Calculations on TiZrGe [Ima2] with rev-vdW-DF2 (remark: doubtful: it includes the strain energy of another functional's geometry) yield a formation energy per atom of -0.58 eV/atom.
With SCAN+rVV10, we obtain for Zr3Ru [Immm] an atomic volume of 19.8 Å3/atom.
With HSE06, we obtain for ordered Ba0.5Sr0.5HfO3 [R3] (+0.75% shear deformation between [0001] and [11-20]) a calculated band gap Eg of 6.09 eV.
With rSCAN, we obtain for LaPd2Cd [R-3m] a calculated band gap Eg of 0.00 eV.